crystal & case & theory & remark & E_ads of the molecule (negative = bound) [eV] \\
\hline
a-HfO₂ with 6.7 F/nm² & MoO2Cl2 adsorbed on a full inhibitor layer of (dimethylamino)trimethylsilane (bound by SiMe3(NMe2) + F* → C2H6N* + SiC3H9F; 2.5 per nm²), less one molecule per cell,, 1.19 nm² supercell & HSE06-D3(BJ)//r2SCAN+rVV10 & not checked against measurements; one patch of a glass that a learned potential made; the slab has a lower form & -1.49 \\